r²SCAN gives an O atom (bonded to 1 In, 1 Ga and 2 Zn; 2.46 Å from the defect) at interstitial H (charge +1; as a hydroxyl; nearest metals Zn at 2.4 Å, Ga at 2.6 Å, Ga at 2.6 Å, In at 3.1 Å and Zn at 3.2 Å) in amorphous InGaZnO4 of low density (5.53 g/cm³) (remark: such values missed their lab check; a learned potential made the glass) a ¹⁷O C_Q of -3.34 MHz and a quadrupolar asymmetry of 0.82.